Computed values

At the rev-vdW-DF2//r2SCAN+rVV10 level, the etch step NF3(g) → F (on 1 Ga) + NF2 (on 1 Sb) (NF3 breaking its N-F bond) on clean GaSb(110) surface (simulation box with 1.58 nm² in-plane area) (remark: not checked against measurements) shows an intrinsic activation barrier (referenced to the adsorbed reactants) of 0.04 eV, a transition-state energy minus the sum of the isolated reactant energies of -0.10 eV, an energy barrier for the reverse reaction of 2.01 eV and an effective activation energy Ea,eff (greatest rise from any state to any later state) of 0.04 eV. According to ωB97M-V//r2SCAN+rVV10, the reaction O-V(NMe2)3* + H2O + H2O → O-V(NMe2)2(OH)* + HNMe2 + H2O (co-reactant's ligand exchange; following O-H* + V(NMe2)4 → O-V(NMe2)3* + HNMe2; the grafted V is bonded to one O of the surface) on hydroxylated α-cristobalite SiO2(101) with 4.9 single silanols per nm² (slab model with a 1.63 nm² lateral cell) (remark: r2SCAN+rVV10 missed its lab check on barriers; the reference surface isn't in its lowest form; the reference surface relaxed to a lower form) has a transition-state energy relative to the adsorbed state of 0.38 eV, a ΔE‡ measured from the infinitely separated reactants of -0.14 eV, a reverse barrier from the adsorbed products of 1.00 eV and an overall activation energy, largest rise from any state to a later one, with desorption included of 1.03 eV. According to r2SCAN+rVV10, the reaction O-ZrCl3* + H2O → O-ZrCl2(OH)* + HCl (co-reactant's ligand exchange; following O-H* + ZrCl4 → O-ZrCl3* + HCl; the grafted Zr is bonded to one O and two OH of the surface) on hydroxylated (0001) slab of hexagonal La2O3 bearing 10.0 OH per square nanometer of surface (slab model with a 1.20 nm² lateral cell) (remark: this method missed its lab check on barriers; the barrier may be largely the molecule's release from another site) has a transition-state energy relative to the adsorbed state of 1.10 eV, a ΔE‡ measured from the infinitely separated reactants of 0.13 eV, a reverse activation barrier with an intermediate as starting state of 0.20 eV and an overall activation energy, largest rise from any state to a later one, with desorption included of 1.59 eV. According to r2SCAN+rVV10, the ligand transfer F* + BBr3 → Br* + BFBr2, which hands Br to a top Al atom (originally bonded to 2 O and 2 F) on fluorinated α-Al2O3 (0001) surface with an F coverage of 10.2 nm⁻² (periodic surface cell, 1.37 nm² in area) (remark: this method missed its lab check on barriers; no saddle was found; the starting site has a lower form) has an activation barrier relative to the initial state of 0.00 eV and an overall energy barrier, desorption included (largest energy rise from any state to any later state) of 0.49 eV. At the r2SCAN+rVV10 level, the reaction ZnEt* → Zn* + Et* (further dissociation; following ZnEt2 → ZnEt* + Et*; the grafted Zn is bonded to one N of the surface) on clean TiN(100) (slab model with a 1.16 nm² lateral cell) (remark: not checked against measurements) shows an activation barrier from the start of the path of 0.09 eV and an activation energy for the back reaction of 0.06 eV. According to HSE06-D3(BJ)//r2SCAN+rVV10, the reaction Ge-H* + MgCp2 → Ge-Mg(C5H5)* + CpH (ligand exchange on a hydrogen-ended surface) on Ge(100)-(2×1), with one H on each dimer atom (1.28 nm² cell) (remark: not checked against measurements) has a transition-state energy relative to the adsorbed state of 1.06 eV, a ΔE‡ measured from the infinitely separated reactants of 0.45 eV, a reverse barrier from the adsorbed products of 0.78 eV and an overall activation energy, largest rise from any state to a later one, with desorption included of 1.06 eV. According to HSE06-D3(BJ)//r2SCAN+rVV10, the reaction Zn(C2H5)2(g) + H* → ZnC2H5* + C2H6(g) (exchange with a surface group; the molecule's C atom bonds to the surface group's H atom, and the rest of the molecule stays on the surface) at a surface N adatom on H-covered GaN(0001)-2×2 with N adatoms (1.05 nm² cell) (remark: not checked against measurements; a lower path may exist) has a transition-state energy relative to the adsorbed state of 1.50 eV, a ΔE‡ measured from the infinitely separated reactants of 0.68 eV, a reverse barrier from the adsorbed products of 2.01 eV and an overall activation energy, largest rise from any state to a later one, with desorption included of 1.50 eV. At the HSE06-D3(BJ)//r2SCAN+rVV10 with a CCSD(T) cluster correction level, the etch step (*Si)SiF3 + Cl(g) → *Si• + SiClF3(g) (Cl• breaking the last Si-Si back bond; once the site has reacted with 2 F2) on F-terminated Si(100)-(2×1), one F per dimer atom (periodic surface cell, 1.18 nm² in area) (remark: this method missed its lab check on barriers; a barrierless path may exist; its electronic state is in doubt; semilocal DFT tends to lower or remove radicals' barriers) shows a ΔE‡ relative to the adsorbed state of 0.49 eV, a reverse barrier from the adsorbed products of 3.15 eV and an overall energy barrier, desorption included (largest energy rise from any state to any later state) of 0.49 eV. At the RPBE//r2SCAN+rVV10 level, the reaction SiH4(g) + H* → SiH3* + H2(g) (exchange with a surface group; the molecule's H atom bonds to the surface group's H atom, and the rest of the molecule stays on the surface) at a surface P atom on H-covered In0.5Ga0.5P(001)-2×2 (1 H/dimer, cell area 1.28 nm²) (remark: not checked against measurements; one random arrangement of the alloy) shows a transition-state energy relative to the adsorbed state of 1.26 eV, a ΔE‡ measured from the infinitely separated reactants of 1.43 eV and an overall activation energy, largest rise from any state to a later one, with desorption included of 1.43 eV. According to rev-vdW-DF2//r2SCAN+rVV10, the etch step (*NH)2(*O)SiF + HF(g) → (*NH)(*O)SiF2 + *NH2 (HF breaking the Si-N back bond, with a neighbouring group of the surface as the proton's relay) on amorphous Si2N2O with 1.7 NH2, 3.4 OH and 3.4 NH per nm² (at a site where one Si atom starts bonded to F at 1.59, O at 1.64, N at 1.69, N at 1.71 Å, 1.18 nm² cell) (remark: r2SCAN+rVV10 missed its lab check on barriers; its edge-sharing tetrahedra may be unusually reactive; one patch of a glass that a learned potential made; one site of one small amorphous model; the surface is metastable, as it has a lower form) has a ΔE‡ relative to the adsorbed state of 1.25 eV, a relative energy of the transition state, with the separated reactants as zero of 0.35 eV, an energy barrier for the back reaction of 1.46 eV and a max_(i<j) (Ej − Ei) along the reaction path of 1.25 eV. According to r2SCAN+rVV10, the etch step (*N)2SiF2 + HF(g) + HF(g) → (*N)SiF3 + *NH + HF(g) (HF breaking the Si-N back bond, with a second HF as the proton's relay; once the site has reacted with 1 HF) on β-Si3N4(10-10) with surface group densities of 4.5 nm⁻² for NH2 and 4.5 nm⁻² for NH (simulation box with 1.32 nm² in-plane area) (remark: this method missed its lab check on barriers; a higher saddle may lie on the way; a proton is already shared or passed in the adsorbed state) has an intrinsic activation barrier (referenced to the adsorbed reactants) of 2.07 eV. According to HSE06-D3(BJ)//r2SCAN+rVV10, the etch step (*Ge)(*Si)(*SiH)GeH + HF(g) → (*Ge)(*Si)GeHF + *SiH2 (HF breaking the Ge-Si dimer bond) on Si0.5Ge0.5(100)-(2×1):H (one H per dimer atom) (at the Ge initially bonded to H (1.54 Å), Si (2.40 Å), Si (2.46 Å) and Ge (2.44 Å), breaking its 2.46 Å bond, 1.22 nm² cell) (remark: r2SCAN+rVV10 missed its lab check on barriers; one random arrangement of the alloy) has an intrinsic activation barrier (referenced to the adsorbed reactants) of 1.62 eV, a transition-state energy minus the sum of the isolated reactant energies of 1.42 eV, an energy barrier for the reverse reaction of 1.76 eV and an effective activation energy Ea,eff (greatest rise from any state to any later state) of 1.62 eV. At the ωB97M-V//r2SCAN+rVV10 level, the ligand transfer O* + PF5 → O-PF4* + F*, which hands F to a top Zn atom (originally bonded to 3 O) on bare wurtzite ZnO(10-10) (1.34 nm² cell) (remark: not checked against measurements) shows a ΔE‡ relative to the adsorbed state of 0.48 eV, a relative energy of the transition state, with the separated reactants as zero of -1.66 eV and an energy barrier for the back reaction of 0.38 eV. At the HSE06-D3(BJ)//r2SCAN+rVV10 level, the reaction Si2H6(g) → SiH3* + SiH3* (dissociative adsorption; SiH3 goes to the Ga atom and SiH3 to the As atom) at the two atoms of one dimer (bare Ga and bare As) on clean GaAs(001)-c(4×4)α (the dimer is the middle one of its block, 1.28 nm² cell) (remark: r2SCAN+rVV10 missed its lab check on barriers) shows a transition-state energy relative to the adsorbed state of 1.30 eV, a ΔE‡ measured from the infinitely separated reactants of 0.54 eV, an activation energy for the back reaction of 1.69 eV and a ΔE‡_overall, largest rise from any state to a subsequent one of 1.30 eV. According to rev-vdW-DF2 on r2SCAN+rVV10 geometries, the reaction W-O + NH3 → W-NH2 + H-O of one molecule with one W-O bond in amorphous WO3 (at one 1.94 Å bond picked for a low transition state, with the attacked W bonded to 5 O, and the leaving O to 2 W at an angle of 105° to the bond) (remark: barely checked against measurements; a learned potential made the glass; other bonds change too; its cells are open ones, with large voids; probably about 0.2 eV too low, to judge by coupled cluster on molecules; the search is unsure in glasses with a metal) has an Ea (from the molecule's lowest state next to the bond) of 1.08 eV. According to rev-vdW-DF2//r2SCAN+rVV10, the reaction SiH2Cl2(g) + H* → SiH2Cl* + HCl(g) (exchange with a surface group; the molecule's Si atom gives one of its own H atoms to the leaving group, and takes the surface's) at a surface Sn atom next to Ge on H-covered Ge(001)-2×1 (2.56 nm² cell) (remark: not checked against measurements) has a transition-state energy relative to the adsorbed state of 1.39 eV, a ΔE‡ measured from the infinitely separated reactants of 1.15 eV, a reverse activation barrier with an intermediate as starting state of 1.32 eV and an overall activation energy, largest rise from any state to a later one, with desorption included of 1.39 eV.